VMoTaO6 (space group P4_2nm) | r2SCAN+rVV10 (remark: not the ground state) | total magnetic moment per atom: 0.44 μB/atom
CoPdCu2In (space group P3m1) | mBEEF (remark: not the ground state) | total magnetic moment per atom: 0.38 μB/atom
FeNi4Ge3 (space group P4/mmm) | rev-vdW-DF2 | total magnetic moment per atom: 0.42 μB/atom
CrPt4 (space group I4/m) | hybrid DFT (HSE06) (remark: not the ground state) | total magnetic moment per atom: 0.58 μB/atom
CrFeCoGaC (space group Pmmm) | hybrid DFT (HSE06) | total magnetic moment per atom: 1.35 μB/atom
Ba2TiMnSe6 (space group P-3m1), +2.25% biaxial strain in the (0001) plane | DFT (LDA) (remark: not the ground state) | total magnetic moment per atom: 0.29 μB/atom
TiPd3Zn2 (space group P4/mmm) | DFT (r2SCAN) | total magnetic moment per atom: 0.13 μB/atom
EuAgSn3 (space group I4mm) | AM05+U+SOC | total magnetic moment per atom: 1.40 μB/atom
Ni5PtCo2 (space group I4/mmm) | LDA (VWN) | total magnetic moment per atom: 0.88 μB/atom
RuCuIr2 (space group Fm-3m) | SCAN | total magnetic moment per atom: 0.00 μB/atom
Co2GaGe (space group Fm-3m), +4.5% biaxial strain parallel to (001), zero out-of-plane strain | DFT (PBEsol) | total magnetic moment per atom: 0.31 μB/atom
Ti4Al (space group I4/m), on the lattice of Zr4Al | r2SCAN+D3(BJ) | total magnetic moment per atom: 0.41 μB/atom
BaIrH6 (space group R-3m) | r2SCAN+SOC | total magnetic moment per atom: 0.09 μB/atom
Mn10PbSi (space group C2/m) | HSE12s (remark: doubtful: it relaxed to a cell whose proportions differ from the given one's by over 8%) | total magnetic moment per atom: 3.72 μB/atom
MnInGaTe4 (space group I-4), with the lattice vectors of MgInGaTe4 | hybrid DFT (HSE06) | total magnetic moment per atom: 0.71 μB/atom
CoSr2I6 (space group C2/m) | DFT (PBEsol) | total magnetic moment per atom: 0.33 μB/atom
AgErS2 (space group R-3m) | DFT (PBEsol) | total magnetic moment per atom: 0.73 μB/atom
Ta2VCu (space group P4_2/mmc) | BEEF-vdW | total magnetic moment per atom: 0.21 μB/atom
Sc6Co3IrSn2 (space group I4mm) | DFT (PBEsol) | total magnetic moment per atom: 0.05 μB/atom
Zr2VIn (space group P4/mmm), with the lattice vectors of Zr2TaIn | DFT (PBEsol) (remark: doubtful) | total magnetic moment per atom: 0.24 μB/atom
CuAl2-type FeGe2, -1.6% uniaxial strain parallel to [001] | TM | total magnetic moment per atom: 0.44 μB/atom
MoGaO3 (space group P2_1/m) | hybrid DFT (HSE06) (remark: not the ground state) | total magnetic moment per atom: 0.60 μB/atom
MoAgNi2 (space group I-4m2), on the lattice of MoRuNi2 | DFT (LDA) | total magnetic moment per atom: 0.00 μB/atom
InNiBi (space group F-43m), on the lattice of InNiSb | LDA (VWN) | total magnetic moment per atom: 0.00 μB/atom
fcc ErH2, (110) in-plane biaxial strain of +2% | hybrid DFT (HSE06) | total magnetic moment per atom: 1.01 μB/atom
VFeSb (space group P6_3/mmc) | DFT (r2SCAN) (remark: doubtful) | total magnetic moment per atom: 0.79 μB/atom
HfMoSe4 (space group C2/m) | DFT (r2SCAN) | total magnetic moment per atom: 0.34 μB/atom
Mg2VO4 (space group C2/m) | hybrid DFT (HSE06) | total magnetic moment per atom: 0.14 μB/atom
Gd3GaO (space group Pm-3m) | LDA+U (remark: not the ground state) | total magnetic moment per atom: 4.33 μB/atom
Fe2Al (space group P-3m1) | DFT (r2SCAN) | total magnetic moment per atom: 1.60 μB/atom
CrGaNbVO8 (space group Cm) | TPSS | total magnetic moment per atom: 0.25 μB/atom
ScRuCo2C (space group P4/mmm) | TASK | total magnetic moment per atom: 0.28 μB/atom